DFT results

formula & space group & system & theory & remark & calculated band gap [eV] \\
\hline
Rb4AgH5 & R-3m, rhombohedral & - & HSE06 & - & 2.14 \\
BaCaAu4Si4 & Cmmm, orthorhombic & - & HSEsol & - & 0.00 \\
K2HOCl & P2_1/m, monoclinic & - & LDA & - & 3.61 \\
L12 VPd3 & - & (111) biaxial strain, ε = +0.8% & SCAN+rVV10 & not the ground state & 0.00 \\